{"formula": "Mn3ScAl4O12", "sg": "Im-3, cubic", "xc": "r²SCAN+U", "compression modulus [GPa]": 232}
{"formula": "Sr2ScO3Cl", "sg": "P4/nmm, tetragonal", "xc": "r²SCAN+rVV10", "compression modulus [GPa]": 86}
{"formula": "Li2AgNbO4", "sg": "Cmcm, orthorhombic", "xc": "r2SCAN", "compression modulus [GPa]": 64}
{"formula": "CmF4", "sg": "Imma", "xc": "r2SCAN", "compression modulus [GPa]": 42}
{"formula": "Li2WAl", "sg": "P4/nmm", "xc": "r2SCAN", "compression modulus [GPa]": 37}
{"formula": "TiZn", "sg": "P4/mmm, tetragonal", "xc": "r2SCAN", "compression modulus [GPa]": 117}
{"formula": "ScTiNi2Sn", "sg": "P4/mbm, tetragonal", "xc": "r2SCAN", "compression modulus [GPa]": 127}
{"formula": "La2Sc3Ta4N11", "sg": "C2/m, monoclinic", "case": "no spin", "xc": "PBE", "compression modulus [GPa]": 213}